DFT results

crystal & space group & theory & result \\
\hline
Na$_{3}$YPu$_{2}$Se$_{6}$ & C2/m & r²SCAN+rVV10 & site moments (Pu) 4.81 μB \\
MnRhIr6 & P4/mmm & DFT-r2SCAN & elastic constant (C11) 510 GPa; elastic constant (C12) 224 GPa; elastic constant (C13) 213 GPa; elastic constant (C33) 503 GPa; elastic constant (C44) 228 GPa; elastic constant (C66) 225 GPa \\